First-principles data

diamond cubic Si (space group Fd-3m), (Pt(Si) + C(Si)) complex, charge -1, Cs but nearly C3v symmetry, local vibrational mode: the highest of 2; DFT-r2SCAN; mode frequency (harmonic) 669 cm⁻¹; harmonic wavenumber for a supercell of 64 lattice sites with single-k-point sampling 664 cm⁻¹; harmonic LVM frequency (defect carbon as ¹³C instead of ¹²C) 649 cm⁻¹; wavenumber ν̃ in the harmonic approximation (Si-30 replacing one Si-28 atom 1.94 Å away from the defect's C) 667 cm⁻¹
α-cristobalite SiO2(101) with 4.9 single silanols per nm², band of the antisymmetric C-H stretch of CH3 bonded to N (the higher in wavenumber of 2 such; 6 modes per cell) at the reacting site after the step O-H* + SiMe2(NMe2)2 → O-SiMe(NMe2)2* + CH4, 1.6 nm² cell; rev-vdW-DF2 (remark: such values missed their lab check in r2SCAN+rVV10; the product may have lower forms); mean harmonic wavenumber weighted by IR intensity 2979 cm⁻¹